Q: What does PBE give for HfMoN2 in P-3m1?
A: The C13 is 177.0 GPa, the C33 is 683.6 GPa, the C44 is 220.7 GPa, the νH is 0.228, the longitudinal sound speed in the polycrystalline material is 6.900 km s⁻¹ and the vt (polycrystal) is 4.097 km s⁻¹.

Task: estimate the PBEsol result for NbMoC2 in P4/mmm.
Answer: C13 144.8 GPa, C33 721.3 GPa, C44 162.5 GPa, νH 0.252, longitudinal sound speed in the polycrystalline material 8.515 km s⁻¹ and vt (polycrystal) 4.902 km s⁻¹

Task: estimate the PBE result for Cd2Zn2S3Se in P3m1.
Answer: C13 36.56 GPa, C33 109.6 GPa, C44 18.71 GPa, νH 0.328, longitudinal sound speed in the polycrystalline material 4.273 km s⁻¹ and vt (polycrystal) 2.162 km s⁻¹

Q: What does revPBE give for hcp Al?
A: The C13 is 49.85 GPa, the C33 is 116.2 GPa, the C44 is 13.76 GPa, the νH is 0.359, the longitudinal sound speed in the polycrystalline material is 6.348 km s⁻¹ and the vt (polycrystal) is 2.975 km s⁻¹.
In the lab, Al (Fm-3m) shows a longitudinal speed of sound of 6300 m/s, or 6.3 km/s (mean value). In the lab, Al (fcc, Fm-3m) shows a transverse speed of sound of 3100 m/s (293 K). In the lab, Al (phase not stated) shows a Poisson's ratio of 0.34 (polycrystal, 73 K, annealed).